Br1 Cs2 I1 O1 Rb2 [I4mm] by mBEEF -> V/N 42.8 Å³ per atom
Li2 Se3 Si1 [Cc] by r²SCAN+D3(BJ)-ATM -> average ε∞ 4.688, polarization-averaged long-wavelength refractive index 2.165
Cu1 Hg1 Li1 Pb1 Te4 [I-4] by optB86b-vdW (remark: doubtful: it includes the strain energy of another functional's geometry) -> excess enthalpy over a mechanical mixture of I-42m Cu2HgPbTe4 and I-42m Li2HgPbTe4 -1.592 meV per atom
Ga1 La2 Mg1 N1 [P4/mmm] by HSE -> density of states within about 0.2 eV of the Fermi energy 0.202 states/eV per atom, shear modulus (VRH average) 50.69 GPa, Young's modulus E in the Hill approximation 124.2 GPa, single-crystal elastic constant C11 155.0 GPa, single-crystal elastic constant C12 28.15 GPa, single-crystal elastic constant C13 51.14 GPa